First-principles data

At the LDA level, a Ge atom occupying a S lattice site (Ge(S)) (3-fold site) in chalcostibite copper antimony disulfide [Pnma] (1/16 substitution) (remark: doubtful: it includes the strain energy of another functional's geometry) shows a substitution energy of 2.0 eV.
At the HSE06 level, the Mn₂Ga₅(100) surface [P4/mbm] (4.3 Å thin film) shows a density of states within about 0.2 eV of the Fermi level of 0.373 states/eV per atom and a largest spin moment on one atom of 4.157 μB.
At the HSE06 level, Mg₂Hf₂Pt₃ [R3̄m] shows a density of states within about 0.4 eV of the Fermi level of 0.358 states/eV per atom.
At the SOGGA level, the tantalum arsenide(112̄0) surface [P6₃/mmc] (10.0 Å thin film) (remark: doubtful: it includes the strain energy of another functional's geometry) shows a surface energy of 2.0 J/m2.
According to r2SCAN, As substituting for S in alpha-SnS [Pnma] (1 in 16) has a lattice constant a of 11.40 Å, a lattice constant b of 3.930 Å, a lattice constant c of 4.549 Å, a mean distance from the doped site to its 3 nearest neighbours of 2.717 Å and a change in volume per atom of -0.762 %.
At the r2SCAN level, LaAlOSe2 [C2/m] shows an energy of formation of -2.3 eV/atom.
According to r2SCAN+rVV10, a Mn atom occupying an Al lattice site (Mn(Al)) in NbRu₂Al [Fm3̄m] (1/8 substitution) has a density of states within about 0.4 eV of the Fermi level of 0.243 states/eV per atom, a spin polarisation near the Fermi level of 25.44 %, a net spin moment of the cell of 4.493 μB and a largest spin moment on one atom of 3.972 μB.
According to PET-MAD-S 1.6 (machine-learned potential), Ti₈C₆SbAs [P2/m] has a volume of 12 Å³/atom.
At the PET-MAD-S 1.6 (machine-learned potential) level, the Na₄SnSe₄(001) surface [P4̄2₁c] (3.6 Å thin film) shows a surface energy of 0.3 J/m2.
At the r2SCAN level, Ir3PtB8 [Fmm2] shows a density of states within about 0.4 eV of the Fermi level of 0.284 states/eV per atom and an energy of mixing from IrB2 and PtB2 in the Pmmn structure of 8.521 meV/atom.
At the rev-vdW-DF2 level, the dititanium carbide(112̄0) surface [P3̄m1] (9.1 Å thin film) shows a work function of 3.5 eV.
At the PBEsol level, the (100) surface of MnCo3 [I4/mmm] (3.5 Å film) shows a work function of 4.4 eV.
At the r2SCAN+rVV10 level, CaCu₂GeS₄ [I4̄2m] shows a hole mass (harmonic mean over directions) of 0.948 m_e.
At the r2SCAN+D3(BJ)-ATM level, the Ag₂Cu₇(112̄0) surface [P3̄1m] (9.1 Å thin film) shows a work function of 4.5 eV.
According to HISS, a P atom occupying a Sb lattice site (P(Sb)) (site 1 of 5) in Ga₅Al₂As₂Sb₅ [P1] (1/10 substitution) has a calculated widest gap near the Fermi level of 1.127 eV and a calculated gap between filled and empty levels of 1.127 eV.
At the HSE06+D3(BJ) level, a Bi atom occupying a Se lattice site (Bi(Se)) (site 2 of 4) in silicon diselenide [P2₁/c] (1/16 substitution) (remark: doubtful) shows a calculated widest gap near the Fermi level of 0.961 eV. In the lab, undoped SiSe2 (phase not stated) shows a band gap of 2.4 eV.